Computed values

monoclinic ZrO2, complex formed by a titanium substitutional on zirconium and a zirconium vacancy defect (Ti_{Zr}–Vac_{Zr}), ground-state configuration along the migration path
functional: HSE06 hybrid DFT
remark: a rival form or path lies close; not checked against measurements
relaxation volume (charge -4, Fermi level at the valence band top): 5.5 Å³
relaxation volume (charge -4, Fermi level at the conduction band bottom): 7.8 Å³

zircon-type HfSiO4, bismuth substitutional on hafnium (Bi_{Hf})
functional: DD-RSH-CAM
remark: a charge may not be stable; this method missed its lab check on levels
zero phonon line (electron capture at charge 0): 5.87 eV
relaxation energy (electron capture at charge 0): 1.14 eV
mean phonon energy (electron capture at charge 0): 93 meV
lower bound on the Huang Rhys factor (electron capture at charge 0): 12.3
classical barrier to nonradiative capture (electron capture at charge 0): 4.92 eV
emission peak if radiative (electron capture at charge 0): 4.73 eV

gas-phase dissociation GaH3(NMe3)⁺ → GaH3 + NMe3⁺
functional: ωB97M-V//ωB97X-D3(BJ)
remark: not checked against measurements
dissociation energy at 0 K: 0.06 eV

CH2CCHCCH adsorbed on the Al/Co termination of CoAl(110)
functional: rev-vdW-DF2
remark: this method missed its lab check
adsorption energy (negative if bound): -4.42 eV
formation energy (against CH4(g) and H2(g)): 4.94 eV

monoclinic (P21/c) ZrO2 with Ba on 6.25% of the cation sites and W on 6.25% of the cation sites, stress-free, one quasi-random Zr28Ba2W2O64 cell
functional: r2SCAN+rVV10
remark: not checked against measurements
mean optical permittivity: 4.88

NaCl-type Al0.75Sc0.25N with O substituting 6.25% of the anions, charge-balanced by vacancies on 2.08% of the cation sites, fully relaxed Al35Sc12N45O3 supercell, one special quasi-random structure
functional: r2SCAN meta-GGA
remark: the same calculation in r2SCAN+rVV10 missed its lab check
energy relative to the wurtzite phase: 198.8 meV per formula unit

gas-phase dissociative electron attachment e⁻ + IrCp(C2H4)(CO) → IrCp(C2H4)⁻ + CO
functional: B2GP-PLYP-D3(BJ)//ωB97X-D3(BJ)
remark: not checked against measurements
thermochemical threshold energy at 0 K: 1.97 eV

alpha-As2Te3 (space group C2/m), N on Te's site, on the 4i site with 3 As neighbours at a mean 2.80 Å
functional: r2SCAN+rVV10
remark: this charge state isn't settled
distance from the N atom to its nearest neighbour, As (charge -1): 1.89 Å
displacement of the N atom from the lattice site (charge -1): 1.02 Å